According to GGA-PBEsol, a (110)-oriented tetragonal Ga2AsBi surface in I-42d (thickness t = 10.6 Å) has a CBM depth below vacuum of 4.04 eV.
According to AM05, neutral Pd_Si (6-fold site) in rhombohedral Pd2AuSi4 in R-3m (28-atom supercell, elemental reference states) (remark: doubtful: it includes the strain energy of another functional's geometry) has an energy of formation of 0.06 eV.
According to r²SCAN, Cd_Bi in hexagonal Zr2BiAs in P6_3/mmc (substituted fraction x = 1/8) has a lattice parameter a of 3.934 Å, a cell parameter along the c axis of 13.76 Å, an average distance from the dopant site to its 6 nearest neighbors of 3.077 Å and a volume change per atom of -0.337 %.
According to r²SCAN+rVV10, rhombohedral Ni6ZnAl8 in R-3 has an average DOS within approximately ±0.4 eV of the Fermi level of 0.300 states/eV per atom.